Simulation summary

When a (11-20) slab of Al3 Cu1 Ni1 (P3m1) (film 6.1 angstroms in thickness) is calculated with PBEsol, the near-Fermi-level density of states (DOS, window half-width ≈ 0.2 eV) is 0.360 states/eV per atom. We ran PBE on Bi2 Tl1 (P6/mmm) and found that its near-Fermi-level density of states (DOS, window half-width ≈ 0.2 eV) is 0.492 states/eV per atom and its avg. Fermi velocity vF is 10.18 10⁵ m/s. When a (1 0 0) slab of Ta2 W1 (Fmmm) (film 9.7 angstroms in thickness) is calculated with PBE, the near-Fermi-level density of states (DOS, window half-width ≈ 0.2 eV) is 1.189 states/eV per atom. When a (0 1 0) slab of Ge1 Mo1 Si1 (Cmmm) (film 4.0 angstroms in thickness) is calculated with PBE, the near-Fermi-level density of states (DOS, window half-width ≈ 0.2 eV) is 1.309 states/eV per atom. We ran PBE on In1 Sb1 (Pmmn) and found that its near-Fermi-level density of states (DOS, window half-width ≈ 0.2 eV) is 0.615 states/eV per atom and its avg. Fermi velocity vF is 8.076 10⁵ m/s. We ran r2SCAN on a (0 0 1) slab of Pd1 Sn4 (Ccce) (film 9.6 angstroms in thickness) and found that its near-Fermi-level density of states (DOS, window half-width ≈ 0.2 eV) is 0.444 states/eV per atom. When a (10-10) slab of hcp Sc (film 8.6 angstroms in thickness) is calculated with LDA, the near-Fermi-level density of states (DOS, window half-width ≈ 0.2 eV) is 2.082 states/eV per atom. We ran PBE on C3 Nb2 Ta1 (I4/mmm) and found that its near-Fermi-level density of states (DOS, window half-width ≈ 0.2 eV) is 0.295 states/eV per atom.